When GeSi9 (I-4, tetragonal) is calculated with DFT (PBEsol), the formation energy is 0.0 eV per atom.

When Ir3PtGa4 (P4/mmm, tetragonal) is calculated with r2SCAN meta-GGA, the formation energy is -0.5 eV per atom.

We ran PET-OMat-S (machine-learned potential) on NbCo2 (Immm, orthorhombic) and found that its formation energy is 0.0 eV per atom. As measured, NbCo2 (Fd-3m) has a formation enthalpy of -13.7 kcal/mol (298 K).

We ran DFT-LDA on SrCaBiSbO6 (R3, rhombohedral) (remark: doubtful: it includes the strain energy of another functional's geometry) and found that its formation energy is -2.4 eV per atom.

When SnGeSe3 (R-3) is calculated with HSE06 hybrid DFT (remark: doubtful: it includes the strain energy of another functional's geometry), the formation energy is -0.1 eV per atom.

When ZnAl2Se3Te (P1, triclinic) is calculated with r2SCAN meta-GGA, the formation energy is -0.9 eV per atom.

We ran DFT-LDA on RuPtNiSi3 (R3m, rhombohedral) (remark: doubtful: it includes the strain energy of another functional's geometry) and found that its formation energy is -0.3 eV per atom.

When Mg6Pd2Ga (P-3m1, trigonal) is calculated with r2SCAN meta-GGA, the formation energy is -0.4 eV per atom.

When Pb4S3Se (Pmmm, orthorhombic) is calculated with r2SCAN+SOC, the formation energy is -0.6 eV per atom.

When Cs2AuBr (P4/mmm, tetragonal) is calculated with SevenNet-l3i5 (machine-learned potential), the formation energy is -1.1 eV per atom.

We ran HSE06 hybrid DFT on Sn4CdSeTe4 (R3m, rhombohedral) and found that its formation energy is -0.3 eV per atom.

When In3Ga2P2Bi3 (C2, monoclinic) is calculated with r2SCAN meta-GGA, the formation energy is -0.2 eV per atom.

We ran r2SCAN+D3(BJ) on HfZr2SeS5 (Cm, monoclinic) and found that its formation energy is -1.8 eV per atom.

We ran DFT-LDA on Sr2SeTe (R3m) (remark: doubtful: it includes the strain energy of another functional's geometry) and found that its formation energy is -1.8 eV per atom.

We ran r2SCAN meta-GGA on Co2Al2Ge (P-3m1, trigonal) and found that its formation energy is -0.3 eV per atom.

When PtCuZn4 (C2/m, monoclinic) is calculated with PET-OMat-S (machine-learned potential), the formation energy is -0.3 eV per atom.

When Hf2SiGe3N8 (C2/m) is calculated with SevenNet-l3i5 (machine-learned potential), the formation energy is -0.6 eV per atom.

We ran mBEEF on VFePtPd (I-4m2, tetragonal) (remark: doubtful) and found that its formation energy is -0.5 eV per atom.

We ran PET-OMat-S (machine-learned potential) on W2Co6AlCu3 (I4mm, tetragonal) and found that its formation energy is 0.0 eV per atom.

We ran rev-vdW-DF2 on ScIrPtSn (I-4m2) and found that its formation energy is -0.7 eV per atom.

We ran r2SCAN meta-GGA on Cu4GaAl3 (P4/mmm, tetragonal) and found that its formation energy is -0.1 eV per atom.

We ran HSE06 hybrid DFT on W4Ti2C3Si3 (P3m1, trigonal) and found that its formation energy is -0.2 eV per atom.

When Li4BaP2 (R-3m, rhombohedral) is calculated with r2SCAN meta-GGA, the formation energy is -1.0 eV per atom.

We ran PET-OMat-S (machine-learned potential) on NbAsP (P4/nmm) and found that its formation energy is -0.5 eV per atom.

When CdZn3SeTe3 (Amm2, orthorhombic) is calculated with r2SCAN meta-GGA, the formation energy is -0.6 eV per atom.

When BaTcN3 (Cmcm, orthorhombic) is calculated with r2SCAN+rVV10, the formation energy is -0.6 eV per atom.

When ZrCo5 (F-43m, cubic) is calculated with MACE-MPA-0 (machine-learned potential), the formation energy is -0.1 eV per atom.

When ZnGa2SnAs4 (I-42m) is calculated with PET-OMat-S (machine-learned potential), the formation energy is -0.3 eV per atom.

We ran MS-PBEl on BaSr2BPO3 (P6_3mc, hexagonal) and found that its formation energy is -2.3 eV per atom.

We ran HSE06 hybrid DFT on RuRh2Zn (I-4m2) and found that its formation energy is -0.1 eV per atom.

When LiZrAsO5 (C2/c, monoclinic) is calculated with r2SCAN+rVV10, the formation energy is -2.5 eV per atom.

When K2S (P4_2/mnm, tetragonal) is calculated with HSE06 hybrid DFT, the formation energy is -1.0 eV per atom. Experiment gives K2S (Fm-3m) a formation enthalpy of -380.7 kJ/mol (298 K).